- amorphous HfO<sub>2</sub> surface with an OH density of 6.7 nm⁻², reaction [C7H5O2]* + HfCl4 → Cl* + [C7H5O2]HfCl3* at a full inhibitor layer of benzoic acid (bound by PhCOOH + OH* → C7H5O2* + H2O; 5.0 per nm²), less one molecule per cell,, in-plane cell area 1.19 nm², pressure of the gas 10 Pa: transition-state theory on rev-vdW-DF2//r²SCAN+rVV10 (remark: not checked against measurements; an unconfirmed saddle; in the adsorbed product the ligand only bridges to the surface; one patch of a glass that a learned potential made; other bonds change too; the product can fall back, so it assumes a further step that takes 1 s; with estimated vibrations) log10 of the net rate per site in s⁻¹, ignoring competing reactions (150 °C) -14.1, log10 of the net rate per site in s⁻¹, ignoring competing reactions (250 °C) -14.0, log10 of the net rate per site in s⁻¹, ignoring competing reactions (350 °C) -13.9
- clean TiN(100) surface, reaction [C2H5S]* + Ru(tmm)(CO)3 → [C2H5S]Ru(tmm)(CO)2* + CO (Ru(tmm)(CO)3 = tricarbonyl(trimethylenemethane)ruthenium) at a full inhibitor layer of diethyl sulfide (bound by Et2S → C2H5S* + C2H5*; 2.2 per nm²), 1.78 nm² supercell: r²SCAN+rVV10 (remark: an unconfirmed saddle) Bader charge of the reacting S atom at the transition state -0.50 e, Bader charge of the reacting Ru atom at the transition state 0.88 e, Bader charge of the reacting C atom at the transition state 1.03 e